Compound & Space group & Method & Result \\
\hline
Zr$_3$Cu$_2$P$_4$ & R-3m & r2SCAN & elastic shear modulus 72 GPa; Young's modulus of elasticity 184 GPa \\
OsPt$_3$Sb$_3$As$_3$Te$_2$ & P2$_1$ & r2SCAN+rVV10 & D$_{calc}$ 10.79 g/cm3; decomposition energy ΔE$_d$ (compound minus competing phases) 49 meV atom⁻¹; cohesive energy (E$_{coh}$) 4.52 eV per atom \\
TaTc$_{24}$Sn$_4$(211) slab & I-43m & r2SCAN & surface energy 2.5 J m⁻² \\
CsCuSnSe$_3$ & C2/c & r2SCAN+rVV10 & ΔH$_f$ -0.7 eV per atom \\